DFT-PBEsol gives Ga₂BiAsO₈ (Cmmm) a compression modulus of 182 GPa. r2SCAN+SOC gives LaSc₂In₃ (P4/mmm) a DOS within ~0.4 eV of EF of 0.705 states/eV per atom. rVV10 gives AgCuBr₆ (R-3) a DOS within ~0.2 eV of EF of 1.132 states/eV per atom. DFT-r2SCAN gives ordered Ga₀.₄Al₀.₆As (Cm) a directionally averaged hole effective mass (harmonic mean) of 0.212 m₀.